Computed values

Crystal	Symmetry	observed	Theory	ΔE_f [eV/atom]
RbZnInCl6	P-31c	-	r2SCAN+rVV10	-1.6
BaNi3Cu2	P6/mmm	-	DFT-r2SCAN	0.1
Pd12Cu3Ga	P4/mmm	-	DFT-r2SCAN	-0.2
orthorhombic barium magnesium silicide (Ba₃MgSi₂)	Ibam, #72	-	DFT-r2SCAN	-0.4
tetragonal La₂Sc₂Ge₂H	I4/mmm, #139	-	DFT-r2SCAN	-0.9
La5Si2P2	Cmce	-	r2SCAN+rVV10	-1.2
monoclinic nickel plutonium oxide (NiPu₂O₈)	C2/m, #12	-	r2SCAN+U	-1.9
rhombohedral Ba₄N₂BrCl	R3̄m, #166	-	r2SCAN+rVV10	-1.6
rhombohedral plutonium niobium oxide (PuNbO₆)	R3̄, #148	-	r2SCAN+U	-2.4
monoclinic intermetallic BaPd₂SnBi	P2₁/m, #11	-	r2SCAN+rVV10	-0.7
cubic intermetallic MgCrZn₄	F4̄3m, #216	-	DFT-r2SCAN	-0.1
monoclinic Se₂O₂F₂	C2, #5	-	r2SCAN+rVV10	-1.0
monoclinic EuLu₂Po₄	P2/m, #10	-	r2SCAN+rVV10	-1.3
tetragonal intermetallic ZrPt₆Sn	P4/mmm, #123	-	DFT-r2SCAN	-0.8
orthorhombic calcium gold silicide (Ca₃Au₉Si₂)	Pnnm, #58	-	DFT-r2SCAN	-0.6
triclinic MgZnNiMnTi₄O₁₂	P1, #1	-	r2SCAN+U	-2.8
Hf2Nb4Al3C3	C2/c	-	DFT-r2SCAN	-0.7
monoclinic copper plutonium bromide (Cu₅PuBr₁₂)	C2/m, #12	-	r2SCAN+U+rVV10	-0.8
tetragonal calcium tin fluoride (Ca₄Sn₂F)	I4/mmm, #139	-	DFT-r2SCAN	-1.4
orthorhombic barium zinc germanide (Ba₃Zn₃Ge₂)	Cmcm, #63	-	DFT-r2SCAN	-0.5
orthorhombic intermetallic La₃Ga₁₁	Immm, #71	-	DFT-r2SCAN	-0.6
monoclinic intermetallic Zr₂Ti₃Co₄	P2₁/c, #14	-	DFT-r2SCAN	-0.2
trigonal iridium gallium silicide (Ir₂Ga₂Si)	P3̄m1, #164	-	DFT-r2SCAN	-0.5
tetragonal titanium vanadium carbide (TiVC)	I4̄2d, #122	-	DFT-r2SCAN	-0.6
Ti2ZnSb3	P-4m2	-	DFT-r2SCAN	-0.4
tetragonal yttrium nickel gallium silicide (Y₂Ni₄GaSi₃)	P4̄m2, #115	-	DFT-r2SCAN	-0.8
orthorhombic Nd₄N₂Te₃	Pnma, #62	-	r2SCAN+rVV10	-1.8
trigonal Rb₃HCl₂	P3̄m1, #164	-	r2SCAN+rVV10	-1.6
tetragonal intermetallic TaWIr₂	P4/mmm, #123	-	DFT-r2SCAN	-0.5
SrGa2Sn4	Cmmm	-	DFT-r2SCAN	-0.1
orthorhombic cesium aluminum hydride (CsAlH₄)	Pnma, #62	CsAlH4 (phase not stated): formation enthalpy -165 kJ/mol (298 K)	DFT-r2SCAN	-0.3
cubic intermetallic SrLaNi₄	F4̄3m, #216	-	DFT-r2SCAN	-0.1